Calculated properties

compound & space group & method & remark & highest phonon wavenumber at q = 0 (without LO–TO splitting) [cm-1] \\
\hline
AgAuIn2Ni & P3m1, no. 156 & PBEsol & without LO-TO splitting & 198 \\